Simulation summary

Q: What does r2SCAN+rVV10 give for a hexagonal Zn(0001)/trigonal CaI$_2$(0001) junction (remark: this method failed a lab check: work of separation)?
A: The interfacial work of separation is 0.261 J m⁻².

Q: What does HSE06 with r2SCAN's spin-orbit shift give for WSSe on ZrSSe?
A: The calculated band gap of ZrSSe is 1.38 eV and the calculated band gap of WSSe is 1.90 eV.

Task: estimate the r2SCAN+rVV10 with HSE06 band edges result for tetragonal MgF$_2$(101) grown on hexagonal MoS$_2$(0001).
Answer: valence band offset of MgF$_2$ with respect to MoS$_2$ -4.59 eV and conduction band offset of MgF$_2$ with respect to MoS$_2$ 3.59 eV

Task: estimate the r2SCAN+rVV10 with HSE06 band edges result for rhombohedral Sb(0001)/trigonal MgI$_2$(0001), coincidence cell 2 (remark: this method failed a lab check: a barrier's change between two metals on one substrate).
Answer: barrier height Φ$_{Bn}$ 1.32 eV and barrier height Φ$_{Bp}$ 2.82 eV

Q: What does r2SCAN+rVV10 give for P63mc ZnO(0001)A on Fm-3m Li2O(111)?
A: The interfacial work of separation is 1.94 J m⁻², the shortest distance across the interface is 1.87 Å and the interface dipole is 1.92 eV.

Task: estimate the r²SCAN result for amorphous Mg2Ta2O7 on GaN (remark: a learned potential made the glass).
Answer: insulator mass density ρ 5.99 g cm⁻³ and gate dielectric optical permittivity ε$_{opt}$ 3.49

Task: estimate the r2SCAN with HSE06 band edges result for Zr in contact with Ge(111).
Answer: barrier height Φ$_{Bn}$ 0.486 eV and barrier height Φ$_{Bp}$ 0.166 eV

Q: What does r²SCAN give for B4 Co1 V3 in Pmm2?
A: The elastic shear modulus is 208 GPa and the E-modulus is 499 GPa.